{"formula": "CaMnIn4O8", "sg": "#160", "xc": "r²SCAN+U", "field gradient Vzz (Ca) [×10²¹ V/m²]": 0.19, "field gradient's asymmetry (Ca)": 0.01, "quadrupole coupling size (Ca) [MHz]": 0.189, "highest NQR line (Ca) [MHz]": 0.041, "field gradient Vzz (Mn) [×10²¹ V/m²]": -1.13, "field gradient's asymmetry (Mn)": 0.11}
{"formula": "Nb2SbO6", "sg": "#15", "xc": "r2SCAN meta-GGA", "field gradient Vzz (Nb) [×10²¹ V/m²]": 3.67, "field gradient's asymmetry (Nb)": 0.66, "quadrupole coupling size (Nb) [MHz]": 28.4, "highest NQR line (Nb) [MHz]": 4.56, "field gradient Vzz (Sb) [×10²¹ V/m²]": -35.4, "field gradient's asymmetry (Sb)": 0.42}
{"formula": "Fe3Zn4", "sg": "#176", "xc": "r2SCAN meta-GGA", "field gradient Vzz (Fe) [×10²¹ V/m²]": 1.24, "field gradient's asymmetry (Fe)": 0.68}
{"formula": "Nb2VFe", "sg": "#123", "xc": "r2SCAN meta-GGA", "field gradient Vzz (Nb) [×10²¹ V/m²]": 1.75, "field gradient's asymmetry (Nb)": 0.81, "quadrupole coupling size (Nb) [MHz]": 13.5, "highest NQR line (Nb) [MHz]": 2.13, "field gradient Vzz (V) [×10²¹ V/m²]": -1.95, "field gradient's asymmetry (V)": 0.00}
{"formula": "K2TlCdBr6", "sg": "#14", "xc": "r²SCAN+rVV10", "field gradient Vzz (K) [×10²¹ V/m²]": -0.67, "field gradient's asymmetry (K)": 0.35, "quadrupole coupling size (K) [MHz]": 0.973, "highest NQR line (K) [MHz]": 0.496, "field gradient Vzz (Tl) [×10²¹ V/m²]": 3.43, "field gradient's asymmetry (Tl)": 0.15}
{"formula": "K2Sn2Ge2O7", "sg": "#164", "xc": "r2SCAN meta-GGA", "field gradient Vzz (Ge) [×10²¹ V/m²]": 7.74, "field gradient's asymmetry (Ge)": 0.00, "quadrupole coupling size (Ge) [MHz]": 36.7, "highest NQR line (Ge) [MHz]": 6.11}
{"formula": "ZnPdRh2O6", "sg": "Cmmm", "xc": "r2SCAN meta-GGA", "field gradient Vzz (Zn) [×10²¹ V/m²]": 8.32, "field gradient's asymmetry (Zn)": 0.12, "quadrupole coupling size (Zn) [MHz]": 24.5, "highest NQR line (Zn) [MHz]": 7.34, "field gradient Vzz (Rh) [×10²¹ V/m²]": 8.00, "field gradient's asymmetry (Rh)": 0.82}
{"formula": "MnGe3I8", "sg": "#166", "xc": "r²SCAN+U+rVV10", "field gradient Vzz (Mn) [×10²¹ V/m²]": -0.027, "field gradient's asymmetry (Mn)": 0.35, "quadrupole coupling size (Mn) [MHz]": 0.218, "highest NQR line (Mn) [MHz]": 0.064, "field gradient Vzz (Ge) [×10²¹ V/m²]": 0.32, "field gradient's asymmetry (Ge)": 0.34}
{"formula": "Tl2TcF7", "sg": "C2/c", "xc": "r2SCAN meta-GGA", "field gradient Vzz (Tl) [×10²¹ V/m²]": 6.34, "field gradient's asymmetry (Tl)": 0.75, "field gradient Vzz (Tc) [×10²¹ V/m²]": -14.3, "field gradient's asymmetry (Tc)": 0.29, "quadrupole coupling size (Tc) [MHz]": 44.6, "highest NQR line (Tc) [MHz]": 7.39}
{"formula": "Hf2Ti3Bi2", "sg": "#12", "xc": "r2SCAN meta-GGA", "field gradient Vzz (Hf) [×10²¹ V/m²]": 13.0, "field gradient's asymmetry (Hf)": 0.66, "quadrupole coupling size (Hf) [MHz]": 1057, "highest NQR line (Hf) [MHz]": 216, "field gradient Vzz (Bi) [×10²¹ V/m²]": 23.4, "field gradient's asymmetry (Bi)": 0.40}
{"formula": "C16H30Al2N2O2", "sg": "#2", "xc": "r²SCAN+rVV10", "field gradient Vzz (N) [×10²¹ V/m²]": 5.33, "field gradient's asymmetry (N)": 0.39, "quadrupole coupling size (N) [MHz]": 2.63, "highest NQR line (N) [MHz]": 2.23, "field gradient Vzz (Al) [×10²¹ V/m²]": 5.22, "field gradient's asymmetry (Al)": 0.83}
{"formula": "ZrNi2Pt", "sg": "Cmcm", "xc": "r2SCAN meta-GGA", "field gradient Vzz (Zr) [×10²¹ V/m²]": -3.14, "field gradient's asymmetry (Zr)": 0.32, "quadrupole coupling size (Zr) [MHz]": 13.4, "highest NQR line (Zr) [MHz]": 3.93, "field gradient Vzz (Ni) [×10²¹ V/m²]": 2.93, "field gradient's asymmetry (Ni)": 0.73}